Simulation summary

1. Ir4Ga3Al (P4/mmm), neutral Ir-on-Ga antisite (site 1 of 2), 32-atom cell: DFT-r2SCAN mean outward shift of the defect site's first shell of neighbours 0.053 Å, largest shift of a host atom 0.279 Å
2. Y5P4Sb (R-3m): rev-vdW-DF2 density of states within about 0.2 eV of the Fermi level 0.160 states/eV per atom
3. Sc3Hf2ZrIr6 (Cmmm): optB88-vdW (remark: doubtful: it includes the strain energy of another functional's geometry) energy of mixing from ScHfIr2 and ScZrIr2 in the P4/mmm structure 1.558 meV/atom
4. orthorhombic Ba2In4IrPd (Amm2), (110) surface, d_slab = 9.8 Å: DFT-r2SCAN work function 3.23 eV
5. monoclinic CrPS4 (C2/m): optB88-vdW (remark: doubtful: it includes the strain energy of another functional's geometry) formation energy -0.63 eV per atom
6. orthorhombic Mo8TaTi3 (Immm), substitutional Pb impurity at the Mo site (next to 9 Mo, 2 Ta and 3 Ti), site fraction 1/24: DFT-PBEsol density of states within about 0.4 eV of the Fermi level 0.750 states/eV per atom
7. rhombohedral Bi2Po2S (R-3m), two-dimensional crystal, thickness of 2 layers: HSEsol calculated smallest direct gap 0.821 eV
8. hexagonal Fe3RuTa2 (P6_3/mmc), neutral Fe-site vacancy, 36-atom supercell, elemental reference states: DFT-HSE06 (remark: doubtful: it includes the strain energy of another functional's geometry) formation energy 1.84 eV
9. HfSnS3Te (Cm), neutral S vacancy (site 6 of 6), 24-atom cell: HLE17 density of states within about 0.4 eV of the Fermi level 0.348 states/eV per atom
10. cubic CuMoZr2 (Fm-3m), neutral Zr-site vacancy, calculated in a cell of 32 atoms: r²SCAN+rVV10 density of states within about 0.4 eV of the Fermi level 0.710 states/eV per atom
11. hexagonal ScTe (P6_3/mmc), substitutional Cl impurity at the Te site (site 2 of 2), site fraction 1/16: DFT-PBEsol substitution energy 0.50 eV
12. anti-CdI2-type CTa2: optPBE-vdW density of states within about 0.4 eV of the Fermi level 0.285 states/eV per atom
13. RuFeP4 (P2/m), (110) surface, 4.9 Å film: DFT-r2SCAN (remark: doubtful) work function 4.56 eV
14. monoclinic O6Sb2U (C2/m), two-dimensional crystal, 1-layer: rVV10 ionization energy 6.43 eV
15. Sr2Ga3 (Fdd2): PBEsol+D3(BJ) density of states within about 0.2 eV of the Fermi level 0.582 states/eV per atom
16. monoclinic Ca2O8SnTi2 (C2/m), (110) surface, d_slab = 5.3 Å: vdW-DF2 electron affinity 4.25 eV